Calculated properties

Task: estimate the r2SCAN meta-GGA result for Fe2CoB2 (P4/mbm).
Answer: theoretical E_gap 0.00 eV

Q: What does HSE06 hybrid DFT give for Ruddlesden-Popper SrLa2Al2O7 (I4/mmm)?
A: The theoretical E_gap is 4.38 eV.

Q: What does HSE06 hybrid DFT give for Ba2TiO4 (I4/mmm)?
A: The theoretical E_gap is 3.29 eV.

Task: estimate the G0W0 with spin-orbit coupling result for Ga2ZnGeP4 (I-42m).
Answer: theoretical E_gap 2.15 eV

Q: What does r2SCAN+rVV10 give for rock salt hafnium monocarbide?
A: The theoretical E_gap is 0.00 eV.

Q: What does DD-RSH-CAM with spin-orbit coupling give for NiSrTeO6 (P312)?
A: The theoretical E_gap is 4.82 eV.

Task: estimate the DFT (PBEsol) result for Ta2BiY2LaO12 (P2/c).
Answer: theoretical E_gap 1.56 eV

Q: What does HSE06 hybrid DFT give for ordered In0.5Al0.5N (Pna21)?
A: The theoretical E_gap is 2.78 eV.
Experiment gives In0.5Al0.5N (alloy, wurtzite, P63mc) an optical gap of 2.56 eV (film, sputtered on sapphire, degenerate n-type 10^20-10^21 cm-3, Burstein-Moss shifted).